Calculations on B₃As₂Sb (space group I-4m2) ((001) in-plane biaxial strain of -2%) with PET-OMAD-S (machine-learned potential) yield a ΔE vs. the undeformed cell of 9.108 meV per atom and an average in-plane normal stress (+ tensile, − compressive) of -5.029 GPa.
Calculations on ZrNb₂C₂ (space group Immm) with PET-MAD-S 1.6 (machine-learned potential) yield a bulk elastic modulus of 187 GPa.
With PBEsol, we obtain for TaNbPdNi (space group P4mm) a (ρλ)_avg over directions of 11.65 10⁻¹⁶ Ω m², an in-plane ρ_0 × λ (⊥ c) of 10.30 10⁻¹⁶ Ω m², a ρ × λ parallel to the c axis of 15.81 10⁻¹⁶ Ω m² and a Poisson's ratio (Voigt–Reuss–Hill average) of 0.370.
With HSE12s, we obtain for CdI2-type SnSe₂ ((0001) in-plane biaxial strain of +3%) a calculated band-gap energy of 1.04 eV. Experimentally, unstrained SnSe2 (P-3m1) has a band gap of 1.02 eV.
With r2SCAN, we obtain for Ag₂ZnBr₄ (space group I-4) a lowest optical phonon frequency at Γ (imaginary shown as negative) of 22.07 cm-1, an ε_∞ (isotropic average) of 3.704, a mean long-wavelength refractive index of 1.925 and a birefringence (n_e − n_o) of -0.033.
With r2SCAN, we obtain for MgHgS₂ (space group P-4m2) (uniaxial strain ∥ [100]: -1%) a ΔE vs. the undeformed cell of 0.396 meV per atom and a uniaxial stress σ (positive in tension) of -0.503 GPa.
With r2SCAN, we obtain for CaLaPd₂As₂ (space group P-3m1) a ρ(300 K) of 20.8 uOhm cm.
With MS2, we obtain for RbLi₂SbBr₆ (space group R-3) ((0001) in-plane biaxial strain of +1.6%) a volume per atom of 35.1 Å³ per atom.
Calculations on Pb₅Se₄Te (space group R-3m) with PBEsol yield a polycrystalline shear modulus in the Voigt-Reuss-Hill approximation of 29.50 GPa, a modulus of elasticity (Hill average) of 74.36 GPa, a C11 of 89.58 GPa, a C12 of 25.63 GPa and a C13 of 40.39 GPa.
Calculations on MnCo₅Pd₂ (space group I4/mmm) with PBEsol yield a bulk elastic modulus of 201 GPa.
Calculations on Pb₄GeSn₃ (space group Amm2) with PBEsol yield a bulk elastic modulus of 36 GPa.
Calculations on ε-Ti₂N with vdW-DF-cx yield a D(E) averaged from about 0.2 eV below to about 0.2 eV above E_F of 0.481 states/eV per atom.
Calculations on SrLiCu₂ (space group R-3m) with PBEsol yield a bulk elastic modulus of 39 GPa.
Calculations on Mg₂PbGeP₂As₂ (space group C2) with PBEsol yield a bulk elastic modulus of 55 GPa.
Calculations on VMoIr6 (space group Fm-3m) with PET-OMAD-S (machine-learned potential) yield a polycrystalline shear modulus in the Voigt-Reuss-Hill approximation of 218.4 GPa, a modulus of elasticity (Hill average) of 539.9 GPa, a highest Γ-point phonon frequency of the simulation cell of 201.4 cm-1, a mixing enthalpy with respect to Pm-3m VIr₃ and Pm-3m MoIr₃ of -4.272 meV per atom, a Poisson's ratio (Voigt–Reuss–Hill average) of 0.236 and a longitudinal sound speed in the polycrystalline material of 5.715 km/s.
Calculations on RbLiWO₄ (space group I-4) (uniaxial strain ∥ [001]: -3.6%) with PBEsol yield a volume per atom of 18.2 Å³ per atom.
With PBEsol, we obtain for TiGaAl (space group P4/nmm) a ρ(300 K) of 30.0 uOhm cm.
With PET-OMAD-S (machine-learned potential), we obtain for SrCaAg₂Cu₂Si₄ (space group C222) a bulk elastic modulus of 85 GPa.
Calculations on CsCl-type NiMn (uniaxial strain ∥ [110]: -0.8%) with r2SCAN (remark: without LO-TO splitting) yield a highest optical phonon frequency at Γ of 264 cm-1.
Calculations on YScIn₂N₄ (space group R3m) with PET-OMat-S (machine-learned potential) yield a polycrystalline shear modulus in the Voigt-Reuss-Hill approximation of 95.01 GPa, a modulus of elasticity (Hill average) of 238.1 GPa, a C11 of 310.3 GPa, a C12 of 97.45 GPa, a C13 of 80.10 GPa and a C33 of 309.0 GPa.
Calculations on HfCo3 (space group Pm-3m) with PBEsol+DMFT yield a largest paramagnetic-state d-shell local moment at long times of 0.417 μB, a maximum equal-time d-shell moment of 1.478 μB and a quasiparticle mass enhancement of 1.778.
With vdW-DF2, we obtain for BaRh2GeAs (space group I4mm) (-1.5% biaxial strain in the (001) plane) a calculated band-gap energy of 0.00 eV.
Calculations on TaWGe₂Si₂ (space group C2/m) with PET-MAD-S 1.6 (machine-learned potential) (remark: without LO-TO splitting) yield a highest optical phonon frequency at Γ of 332 cm-1.
With MACE-MPA-0 (machine-learned potential), we obtain for MgPb₃Se₃Te (space group R3m) a bulk elastic modulus of 24 GPa.
With HSE06, we obtain for KRhSe₂ (space group R3m) ((0001) in-plane biaxial strain of +3%) a lowest optical phonon frequency at Γ (imaginary shown as negative) of 94.66 cm-1.
With PBEsol, we obtain for In₅GaP₄Sb₂ (space group C222) a volume per atom of 27.2 Å³ per atom.
With PBEsol, we obtain for TiSe (space group P6₃/mmc) (uniaxial strain ∥ [0001]: -0.5%) (remark: without LO-TO splitting) a highest optical phonon frequency at Γ of 277 cm-1.
Calculations on ScAlN2 (space group R3m) (-1% biaxial strain in the (11-20) plane) with PBEsol yield a ΔE vs. the undeformed cell of 2.583 meV per atom and an average in-plane normal stress (+ tensile, − compressive) of -3.209 GPa.
With PBEsol, we obtain for CrCuSe₄ (space group P2/m) a longitudinal sound speed in the polycrystalline material of 3.681 km/s, a polycrystalline shear wave velocity of 2.125 km/s and a Debye temperature Θ_D from the average sound velocity of 260.5 K.
With r2SCAN, we obtain for NiAs-type CrSe (remark: not the ground state) a formation energy of -0.69 eV per atom.
With HSE06, we obtain for Ba₂GaTaO₆ (space group Fm-3m) a calculated band-gap energy of 5.49 eV.
With r2SCAN, we obtain for MgSnAsP (space group I2₁2₁2₁) (using the MgGeAsP cell parameters) a lowest optical phonon frequency at Γ (imaginary shown as negative) of 56.07 cm-1, an ε_∞ (isotropic average) of 8.439 and a mean long-wavelength refractive index of 2.905.